First-principles data

barium hafnium vanadium oxide (Ba₂HfVO₆) (#139) by DFT-HSE06 => calculated minimum vertical gap between the valence and conduction bands 2.30 eV, calculated band gap including spin-orbit coupling 2.30 eV